Simulation summary

Formula	Case	Method	Average displacement of the anions with respect to the cations [Å]	Z* of an anion averaged over its travel [e]
ZrO2:Y (Pca2₁, 6.25% cation-site substitution, 1.56% of O sites vacant for charge balance)	(111) thin film, in-plane biaxial strain -3%, one Zr30Y2O63 quasirandom supercell, homogeneous ferroelectric switching along the Pbcm path in which O²⁻ penetrates the cation planes	r2SCAN+rVV10	0.713	-2.00
polar o-ZrO2 co-doped with cation-site Y (6.25%) and anion-site F (3.12%)	cell relaxed to zero stress, single Zr30Y2O62F2 SQS, all units switched together through Pbcm, oxygen penetrating the cation planes	r2SCAN+rVV10	0.710	-1.95
polar orthorhombic (Pca21) Hf0.5Zr0.5O2 with Y on 6.25% of the cation sites and compensating vacancies on 1.56% of the O sites	stress-free, one quasi-random Hf15Zr15Y2O63 cell, uniform polarization reversal through the tetragonal structure	r2SCAN+rVV10	0.534	-1.96